## SrCa₃Ag₈ (space group Cm, No. 8)
PBEsol results
density of states within about 0.4 eV of the Fermi level: 0.386 states/eV per atom
shear modulus (Hill average): 18.61 GPa
Young's modulus (Hill average): 50.33 GPa
highest zone-centre vibration of the computed cell: 185.5 cm⁻¹
energy of mixing from CaAg2 and SrAg2 in the Imma structure: 5.074 meV/atom
Poisson's ratio (Hill average): 0.353

## WSi5C6 (space group P3m1)
r²SCAN results
density of states within about 0.4 eV of the Fermi level: 0.163 states/eV per atom